DFT results

When Tl2ZnI3Cl [P2_1] is calculated with PBE (remark: doubtful: the cell and its end members may not have kept one structure), the energy of mixing from Tl2ZnI4 and Tl2ZnCl4 in the P21 structure is 1.807 meV/atom.